Calculated properties

formula; symmetry; case; theory; remark; electron effective mass [m_e]
spinel tritin tetranitride; -; at 6 GPa; GLLB-SC; -; 0.14
ScPb2SbO6; Fm-3m; -; r²SCAN+rVV10; -; 0.31
Sb2Cl3Br3; #6; -; DFT (r2SCAN); doubtful; 1.67
Cd3ZnTe2Se2; Cmm2; +0.5% biaxial strain in the (010) plane; DFT (PBEsol); -; 0.04
PtPdSe2S2; #14; +0.8% biaxial strain in the (001) plane; DFT (PBEsol); doubtful: the k-points may have missed a band edge, or a crossing of bands; 0.68
Cs2PbO3; #63; -; DFT (PBEsol); -; 0.44
smithsonite (ZnCO3); R-3c; -; DFT (PBEsol); -; 0.68
tungsten(IV) sulfide; #194; +3.6% biaxial strain in the (0001) plane, other dimensions held; PBE+D3(BJ); -; 0.41
La2CrO6; I-42m; -1.5% biaxial strain in the (001) plane; DFT (PBEsol); doubtful; 1.42
YSc5N6; Pmmm; -; DFT (r2SCAN); doubtful; 0.23
cubic pyrochlore yttrium digermanate; -; -; DFT (PBE); -; 0.32
Ga5P4As; #119; -; DFT (PBE); -; 0.08